According to DFT-r2SCAN, an O atom (bonded to 2 In and 2 Zn; 2.86 Å from the defect) at an O vacancy holding two H (charge 0; as two H on metals; the missing O was bonded to 2 Ga and 1 Zn; nearest metals Zn at 1.8 Å, Ga at 2.0 Å, Ga at 2.2 Å, In at 3.6 Å and Zn at 3.7 Å) in amorphous InGaZnO4 (cooled at 270 K/ps) (remark: not checked against measurements; a learned potential made the glass; includes a lasting rearrangement of the glass; with the core hole its sign may differ) has an initial-state O 1s binding-energy shift (relative to its element's mean in the defect-free film) of 0.02 eV and an initial-state O 1s binding-energy shift (relative to the same atom without the defect) of -0.12 eV. At the PBE0-D3(BJ)//ωB97X-D3(BJ) level, the F-loss channel forming COF2⁻ in DEA to gaseous CF3O (parent molecule: trifluoromethoxy radical) (remark: not checked against measurements) shows a thermochemical threshold energy at 0 K of 1.05 eV. According to PBEsol ΔSCF on r2SCAN+rVV10 geometries, a C atom (bonded to 3 H and C) of intact adsorbed EtSH on a-Al2O3 (7.2 OH/nm²) (coverage = 0.90/nm2) (remark: its lab check passed, but had no case like this; one small patch, and a learned potential made the glass; the surface is metastable, as it has a lower form) has a core-level C 1s binding energy (from the vacuum level of the adsorbate-free surface, calibrated to one measured line) of 290.18 eV. According to DFT-PBEsol, AlN in the NaCl (B1) structure containing 16.7% calcium and 16.7% titanium on the metal sites (relaxed lattice parameters and positions (zero stress), one Al32Ca8Ti8N48 SQS, no configurational averaging) (remark: not checked against measurements) has a lattice constant a of 4.231 Å. According to RPBE on rescaled rev-vdW-DF2 geometries, Sn in place of one Ru atom in the top plane of the stepped Ru(10-15) surface (remark: the same calculation in rev-vdW-DF2 missed its lab check on pure metals) has a substitution energy (Sn taken from solid α-Sn, Ru returned to solid Ru) of -2.08 eV and a segregation energy (from the like site 3.9 Å deep, negative if this site is favored) of -2.78 eV. According to ωB97X-D3(BJ), gaseous Et2S2 (name: diethyl disulfide) has a Hirshfeld charge on each CH3 group of 0.01 e, a Hirshfeld charge on each CH2 group of 0.02 e and a Hirshfeld charge on each S atom of -0.03 e. According to ωB97X-D3(BJ), the gas-phase silylation SiCl4 + SiH4 → SiH3SiCl3 + HCl has a Si-Cl distance (reacting bond in the first reactant) of 2.02 Å, a Si-Cl Mayer bond order (reacting bond in the first reactant) of 1.25, a Hirshfeld charge on the Si in the first reactant of 0.34 e, a H-Si distance (reacting bond in the second reactant) of 1.48 Å and a H-Si Mayer bond order (reacting bond in the second reactant) of 0.96. At the r2SCAN+rVV10 level, the reaction O-[C4H12NSi]* + HfCl4 → O-HfCl3* + [C4H12NSi]Cl at a full inhibitor layer of bis(dimethylamino)dimethylsilane (bound by SiMe2(NMe2)2 + H* → SiC4H12N* + C2H7N; 3.1 per nm²), less one molecule per cell, on amorphous Ta2O5 with 4.7 OH per nm² (1.27 nm² cell) (remark: one patch of a glass that a learned potential made; the slab has a lower form) shows a reacting Si-Cl distance at the transition state of 2.57 Å, a reacting Hf-O distance at the transition state of 2.10 Å, a reacting Si-O distance at the transition state of 2.21 Å and a reacting Hf-Cl distance at the transition state of 2.46 Å. According to PBEsol + Landauer transport, Ru substituting for Si at the (011) twin boundary in C54 TiSi2 (0.88 solute atoms per nm², with a the shortest axis and c the longest) (remark: the same calculation in r2SCAN missed its lab check on pure metals' clean boundaries; may not be converged) has a specific resistance added to the clean boundary's of 0.34 fΩ m², a specific resistance of 1.12 fΩ m², a mean electron reflection probability of 40.7 % and a Landauer conductance per area of 0.3626 ×10¹⁵ S/m². At the rev-vdW-DF2 level, SiClCH2CHCH2* dissociation to CH2CHCH2* + SiCl* on CoSi2(111)-Si shows a C-Si distance in the transition state (breaking bond) of 2.80 Å, a magnitude of the transition state's imaginary frequency (rigid slab) of 173 cm-1, a net Bader charge on the adsorbate in the transition state of -0.41 e and a zero-point correction to the forward barrier of -0.01 eV. According to r2SCAN+rVV10, polar orthorhombic (Pca21) ZrO2 with Ba on 6.25% of the cation sites and compensating vacancies on 3.12% of the O sites (ε_biax = +2%, (001) film, one Zr30Ba2O62 SQS, monodomain, axes: 1 long, 3 along P (P = 0 in fluorite)) (remark: not checked against measurements) has a piezoelectric constant d33,f of a clamped film (along its normal) of -8.57 pm/V. At the HSE06 on r2SCAN geometries level, an O atom (neighbours Ga at 1.85 Å (which has 4 O), Ga at 1.93 Å (5 O), In at 2.23 Å (5 O); 2.57 Å from the defect) at an O vacancy (charge 0; the missing O was bonded to 1 In, 1 Ga and 1 Zn; nearest metals Zn at 1.7 Å, In at 1.8 Å, Ga at 2.4 Å, Zn at 2.9 Å and In at 3.2 Å) in amorphous In-Ga-Zn oxide (In:Ga:Zn = 2:1:2) (remark: such values missed their lab check; a learned potential made the glass) shows a quadrupole coupling C_Q of ¹⁷O of 4.90 MHz and a field-gradient asymmetry η of 0.51. At the r2SCAN+rVV10 level, the reaction O-Zr(NMe2)3* → O-ZrH(NMe2)2* + MeN=CH2 (β-hydride elimination; following O-H* + Zr(NMe2)4 → O-Zr(NMe2)3* + HNMe2; the grafted Zr is bonded to one O and one OH of the surface) on α-cristobalite SiO2(101) with 4.9 single silanols per nm² (1.63 nm² cell) shows a Zr-H distance at the transition state (a bond that the reaction forms) of 2.01 Å, a C-H distance at the transition state (a bond that the reaction breaks) of 2.10 Å, a Zr-N distance at the transition state (a bond that the reaction breaks) of 2.40 Å and a lower bound on the transition state's imaginary frequency of 92 cm-1. At the rev-vdW-DF2 level, the surface step RuCl2(CO)2(ads) → RuCl(CO)2(ads) + Cl(ads) on CsCl-structured RuSi(110) with mixed Ru/Si termination (remark: this method missed its lab check; the saddle has no imaginary mode on a rigid slab) shows an activation barrier from the adsorbed reactant of 0.73 eV. According to BEEF-vdW on rescaled rev-vdW-DF2 geometries, O_Al in Al3Ti(110) (Al termination, depth 1.1 Å) (oxygen relaxes away from the ideal site) (remark: the same calculation in rev-vdW-DF2 missed its lab check on pure metals; metastable, as a structure with a displaced host atom lies lower) has a substitution energy (O taken from gaseous H2O minus H2, Al returned to solid Al) of 0.39 eV and a segregation energy (from the like site 4.0 Å deep, negative if this site is favored) of -0.65 eV. According to LAK on r2SCAN geometries, an O atom (bonded to 2 Ga and 1 Zn; 3.01 Å from the defect) at an O vacancy (charge +2; the missing O was bonded to 2 Ga and 2 Zn; nearest metals Ga at 2.2 Å, Ga at 2.4 Å, Zn at 2.5 Å, Zn at 2.7 Å and Ga at 3.0 Å) in amorphous Ga-Zn oxide (Ga:Zn = 5:1) (remark: such values missed their lab check; a learned potential made the glass; includes a lasting rearrangement of the glass) has a quadrupole coupling C_Q of ¹⁷O of -5.16 MHz. At the r2SCAN+rVV10 level, a free-standing (011) film of 7 cation layers cut from monoclinic (P21/c) ZrO2 (bare) (remark: not checked against measurements; the k-mesh can miss a band edge) shows an ionisation energy (face with the higher vacuum level) of 6.40 eV, an ionisation energy (face with the lower vacuum level) of 6.01 eV, an electron affinity (face with the higher vacuum level) of 2.47 eV, an electron affinity (face with the lower vacuum level) of 2.08 eV and a calculated band gap (counting any surface states) of 3.9 eV. At the DFT-PBEsol level, V_Si on the Si-terminated (101) surface of MnP-type NiSi (top atoms rearranged into the most stable geometry found in the bulk-terminated surface cell) (remark: not checked against measurements; this form of the face wouldn't be stable in equilibrium) shows an effective formation energy (against the bulk, stoichiometric crystal at 300 °C) of 0.69 eV. According to LAK on r2SCAN geometries, Ia-3 In2O3 with 9.5×10²⁰ W atoms/cm³ occupying 3.12% of the In positions (neutral impurity under periodic boundary conditions, site surrounded by 6 O, site-symmetry group 2, cell held at the undoped r2SCAN lattice, without spin-orbit coupling) (remark: not checked against measurements; another form is close in energy, and other methods may prefer it) has a mean energy of the second-lowest majority-spin W d level in the conduction band (above the valence band edge) of 4.32 eV, a bottom of the second-lowest majority-spin W d level in the conduction band (above the valence band edge) of 4.11 eV, a top of the second-lowest majority-spin W d level in the conduction band (above the valence band edge) of 4.51 eV, a filling of the second-lowest majority-spin W d level in the conduction band of 0.0 % and a share on W of the second-lowest majority-spin W d level in the conduction band of 53 %. According to DFT-r2SCAN, a Ga atom (bonded to 4 O; 2.87 Å from the defect) at an O vacancy holding one H (charge +1; as H on metal; the missing O was bonded to 3 In and 1 Ga; nearest metals In at 2.1 Å, Ga at 2.1 Å, In at 2.4 Å, In at 2.6 Å and In at 3.3 Å) in amorphous In-Ga oxide (In:Ga = 2:1) (remark: such values missed their lab check; a learned potential made the glass) has a quadrupole coupling C_Q of ⁷¹Ga of 16.4 MHz and a field-gradient asymmetry η of 0.52. According to DFT-PBEsol, a 2-atom Co cluster on bare monoclinic HfO2(-111) (lowest form found, unreacted with the surface) (remark: the same calculation in r2SCAN+rVV10 missed its lab check; rests on an intact structure that is metastable against reacting with the surface) has a binding energy per atom against isolated adatoms (positive if bound) of 1.03 eV and an energy to detach one atom as an isolated adatom of 2.06 eV. According to PBEsol on HSE06 geometries, Mg on Zn's site next to a vacancy of Zn in wurtzite ZnO in P63mc (charge -1, spin 1/2, about Cs symmetry, nucleus: Zn with 4 O at 1.96 to 1.98 Å, 3.55 Å from the atom with the most spin) has a quadrupole coupling eQVzz/h of ⁶⁷Zn of -0.75 MHz and a net spin on the atom (in its Voronoi cell) of 0.002 electrons. At the DFT-PBEsol level, an isolated W adatom on Ta(110) (remark: the same calculation in r2SCAN+rVV10 missed its lab check on metal adatoms) shows an adsorption energy from the free atom (negative if bound) of -7.301 eV. At the r2SCAN+rVV10 level, a free-standing (001) film of 6 cation layers cut from brookite (Pbca) TiO2 (indexed on a 9.2 × 5.4 × 5.1 Å cell, with 2 × (O replaced by 2 F) on each face per 50 Å² cell) (remark: not checked against measurements) shows a mean cation Bader charge in cation layer 1 (counted from the face with the higher vacuum level) of 2.35 e, a mean cation Bader charge in cation layer 2 (counted from the face with the higher vacuum level) of 2.35 e, a mean cation Bader charge in cation layer 3 (counted from the face with the higher vacuum level) of 2.35 e, a mean cation Bader charge in cation layer 4 (counted from the face with the higher vacuum level) of 2.35 e, a mean cation Bader charge in cation layer 5 (counted from the face with the higher vacuum level) of 2.34 e and a mean cation Bader charge in cation layer 6 (counted from the face with the higher vacuum level) of 2.35 e.